Calculated properties

We ran optB88-vdW//rev-vdW-DF2 on atomic F adsorbed on Mo(110) (remark: the same calculation in rev-vdW-DF2 missed its lab check) and found that its E$_{ads}$ (negative if bound) is -5.18 eV and its formation energy referenced to gas-phase HF and H$_2$ is -1.38 eV.

We ran ωB97M-V//r²SCAN+rVV10 on SiH4 adsorbed on Ge(111), with one Cl on each top Ge atom (coverage 0.80 per nm², intact) (remark: not checked against measurements) and found that its adsorption energy E$_{ads}$ (negative = exothermic) is -0.15 eV.

We ran r²SCAN+rVV10//rev-vdW-DF2 on surface-bound Si$_2$H$_6$ on IrSi (011) in the b < a < c axis setting, Si-terminated (remark: the same calculation in rev-vdW-DF2 missed its lab check; some starts fell apart, so it may be short-lived) and found that its E$_{ads}$ (negative if bound) is -0.53 eV and its formation energy referenced to gas-phase SiH$_4$ and H$_2$ is -0.40 eV.

When aniline adsorbed on β-Si3N4(0001) with 6.0 OH and 6.0 NH per nm² (coverage 0.67 per nm², intact) is calculated with rev-vdW-DF2//r²SCAN+rVV10 (remark: not checked against measurements; the surface is metastable, as it has a lower form), the adsorption energy E$_{ads}$ (negative = exothermic) is -0.69 eV.

We ran r²SCAN+rVV10 on CoCp2 adsorbed on bare α-quartz SiO2(0001), closed by siloxane bridges (coverage 0.70 per nm², intact) (remark: not checked against measurements) and found that its adsorption energy E$_{ads}$ (negative = exothermic) is -0.43 eV.

When Rh(C2H4)2(acac) adsorbed on Rh(211) (acac: acetylacetonate) is calculated with optB88-vdW//rev-vdW-DF2 (remark: the same calculation in rev-vdW-DF2 missed its lab check), the E$_{ads}$ (negative if bound) is -2.76 eV and the formation energy w.r.t. Rh(s) + CH$_4$(g) + H$_2$O(g) + H$_2$(g) is 7.07 eV.

We ran rev-vdW-DF2 on Al(CH3CH(CH2)CH3)2(dmap) adsorbed on Al-terminated θ-CuAl2(001) (dmap: 1-dimethylamino-2-propoxide) (remark: this method missed its lab check) and found that its E$_{ads}$ (negative if bound) is -1.75 eV and its formation energy E$_f$ with respect to solid aluminum and gaseous CH$_4$, H$_2$O, NH$_3$ and H$_2$ is 6.33 eV.

When Ni(acac)2 adsorbed on Ni/Si-terminated NiSi(111) precovered with 2.6 Si per nm² (1.54 nm² cell, acac: acetylacetonate) is calculated with rev-vdW-DF2 (remark: this method missed its lab check on clean surfaces), the E$_{ads}$ (negative if bound) is -1.69 eV.

When SiH(NMe2)3 adsorbed on bare C54-TiSi2(001) (coverage 0.64 per nm², intact) is calculated with rev-vdW-DF2 (remark: not checked against measurements; the thin slab distorts; the surface is metastable, as it has a lower form), the adsorption energy E$_{ads}$ (negative = exothermic) is -1.24 eV.

We ran rev-vdW-DF2//r²SCAN+rVV10 on Hf(NEt2)4 adsorbed on Si0.5Ge0.5(100)-(2×1), with one H on each dimer atom (coverage 0.41 per nm², intact) (remark: not checked against measurements; one random arrangement of the alloy) and found that its adsorption energy E$_{ads}$ (negative = exothermic) is -0.73 eV.

When MoO2Cl2 adsorbed on bare GaN(10-10) (coverage 1.01 per nm², intact) is calculated with HSE06-D3//r²SCAN+rVV10 (remark: not checked against measurements; partly dissociated, with a bond stretched by over 18%; at best metastable, as a reacted form is lower in r2SCAN+rVV10), the adsorption energy E$_{ads}$ (negative = exothermic) is -3.33 eV.

We ran ωB97M-V//r²SCAN+rVV10 on trimethyl(pyrrolidino)silane adsorbed on amorphous Al2O3 with 7.2 OH per nm² (coverage 0.90 per nm², intact) (remark: not checked against measurements; one small patch, and a learned potential made the glass; the surface is metastable, as it has a lower form; a bond of the surface opens) and found that its adsorption energy E$_{ads}$ (negative = exothermic) is -1.36 eV.